Calculated properties

1. C-type Y₂O₃, complex formed by germanium at the yttrium position and nitrogen at the oxygen position, charge +3, spin 1/2, on the Y site with 6 O at a mean 2.28 Å, about C1 symmetry, nucleus: N with 1 O at 1.35 Å, 1 Ge at 1.90 Å and 1 Y at 3.13 Å, part of the defect and with the most spin: HSE06 isotropic ¹⁴N hyperfine coupling a 30.9 MHz, axial ¹⁴N hyperfine coupling b (A∥ = a + 2b) 36.9 MHz, quadrupole coupling eQVzz/h of ¹⁴N -4.31 MHz, field-gradient asymmetry η 0.89, net spin on the atom (in its Voronoi cell) 0.721 electrons, net s spin on the atom (in its PAW sphere) 0.020 electrons
2. amorphous multicomponent oxide with In, Ga and Zn cations in a mole ratio of 2:3:1, O atom (neighbours Ga at 1.96 Å (which has 4 O), In at 2.22 Å (5 O), In at 2.27 Å (5 O), In at 2.30 Å (6 O); 2.42 Å from the defect) at an O vacancy (charge +2; the missing O was bonded to 4 In; nearest metals In at 2.2 Å, In at 2.4 Å, In at 2.6 Å, Ga at 2.7 Å and In at 2.8 Å): r2SCAN with a full core hole (remark: such values missed their lab check; a learned potential made the glass) shift of the onset of the O K-edge absorption (relative to the same atom without the defect) 0.14 eV, shift of the centroid of the O K-edge absorption (relative to the same atom without the defect) 0.02 eV
3. wurtzite Al₀.₆₇Sc₀.₃₃N alloyed with Hf at 8.33% of the metal sites and C at 8.33% of the non-metal sites, relaxed lattice parameters and positions (zero stress), one Al₂₈Sc₁₆Hf₄C₄N₄₄ SQS, no configurational averaging: LDA longitudinal sound speed along c at open circuit 7.47 km/s
4. polar Pca2₁ HfO₂ containing Gd on 6.25% of cation sites together with compensating O-site vacancies on 1.56% of O sites, ε = 0% (biaxial), (111) film, Hf₃₀Gd₂O₆₃ SQS supercell, uniform P reversal, oxygen moving across the cation planes via a Pbcm structure: LDA (remark: the same calculation in r2SCAN+rVV10 missed its lab check; real films switch at far lower fields) intrinsic coercive field from the path's steepest slope (forward) 19.5 MV/cm, intrinsic coercive field from the path's steepest slope (backward) 18.9 MV/cm
5. HCO adsorbed on the (0001) surface of ruthenium precovered with 1.3 dmbd per nm², 1.59 nm² cell, dmbd: 2,3-dimethylbutadiene: RPBE//rev-vdW-DF2 (remark: the same calculation in rev-vdW-DF2 missed its lab check on clean surfaces; an adsorbed state may be short-lived) formation energy (against CH4(g), H2O(g) and H2(g)) 1.93 eV
6. polar orthorhombic (Pca21) ZrO₂ with Ba on 6.25% of the cation sites and Nb on 12.5% of the cation sites, no applied stress, one quasirandom Zr₂₆Nb₄Ba₂O₆₄ supercell, lowest-energy route found for polarity inversion of 32 f.u., path unconstrained: r2SCAN+rVV10 (remark: not checked against measurements) switching barrier 7.6 meV per formula unit
7. amorphous multicomponent oxide with In, Ga and Zn cations in a mole ratio of 1:4:1, O atom (bonded to 2 In and 1 Ga; to 2 In, 1 Ga and 1 Zn without the defect; 2.64 Å from the defect) at an O vacancy holding one H (charge +1; as H on metal; the missing O was bonded to 1 In and 2 Ga; nearest metals Ga at 1.8 Å, Ga at 1.9 Å, In at 2.4 Å, Ga at 3.2 Å and Ga at 3.5 Å): r2SCAN (remark: not checked against measurements; a learned potential made the glass; without the cell's charged background, about 0.2 eV higher per unit of positive charge; with the core hole its sign may differ) initial-state O 1s binding-energy shift (relative to its element's mean in the defect-free film) -0.03 eV, initial-state O 1s binding-energy shift (relative to the same atom without the defect) 0.13 eV
8. cubic ordered Mg₀.₂₅Zn₀.₇₅Se (P4̄3m, No. 215), barium at the zinc position, atomically ordered alloy, each species in equilibrium with its pure elemental phase: rev-vdW-DF2 with HSE06 band edges (remark: not converged with the cell's size; not checked against measurements) formation energy with Fermi level in mid gap -0.88 eV, most stable charge with Fermi level in mid gap 0.00 e